Simulation summary

r²SCAN+U+rVV10 gives PbMnZrO5 (C2/m) a computed direct band gap of 1.57 eV.
HSE gives Cu2In2O5 (Pna21) a computed direct band gap of 2.53 eV.
r²SCAN+U predicts that Fe3CrO6 (Cm) has a computed direct band gap of 1.91 eV.
HSE gives AlSi5B23 (Cm) a computed direct band gap of 1.99 eV.
HSE predicts that Tl2TiO5 (Pnma) has a computed direct band gap of 1.92 eV, a computed E_g (with SOC) of 1.91 eV, a crystallographic density D_x of 8.77 g/cm3 and a decomposition energy (negative if stable) of -1 meV per atom.
r²SCAN predicts that Ca3P2 (P-3m1) has a computed direct band gap of 2.55 eV.
HSE gives Cs5PtAu3 (P63/mmc) a computed direct band gap of 1.81 eV and a computed E_g (with SOC) of 1.32 eV.
HSE gives LiFeCr4S8 (P-1) a computed direct band gap of 1.02 eV.